Calculated properties

Rh2Pd2CdZn3 (P4/mmm)
functional: hybrid DFT (HSE06)
bulk modulus in HSE06: 154 GPa
shear modulus in HSE06: 61 GPa
Young's modulus in HSE06: 161 GPa

barium iron iridium arsenide Ba₂Fe₃IrAs₄ (C222), double counting: fixed, bands: r2scan, kelvin: 600
functional: r²SCAN+DMFT at 600 K with a fixed double counting, paramagnetic
paramagnet's gap by DMFT: 0.0 eV
mass enhancement by DMFT: 1.37
electronic heat capacity coefficient γ by DMFT, per formula unit: 11.8 mJ/(mol K²)
paramagnet's largest lasting local moment along one axis by DMFT: 0.32 μB
largest instantaneous local moment along one axis by DMFT: 1.80 μB

copper selenide Cu₅Se₃ (P2₁)
functional: r²SCAN+rVV10
remark: the magnetic order is undecided
net magnetic moment: 0.1 μB/atom

Cu₄GeO₄ (I4₁/a)
functional: DFT (r2SCAN)
volume: 14 Å³/atom

silver tin telluride AgSnTe₂ (R-3m)
functional: r²SCAN+rVV10
shear modulus: 27 GPa
Young's modulus: 71 GPa

Ti8VMo3Al4 (Pmm2)
functional: DFT (r2SCAN)
volume: 16 Å³/atom

ordered K₀.₇₅Li₀.₂₅Ge (Pnma)
functional: hybrid DFT (HSE06)
calculated band gap: 1.6 eV

Sb₂As₂Se₃ (R-3m)
functional: optB86b-vdW
net magnetic moment: 0.0 μB/atom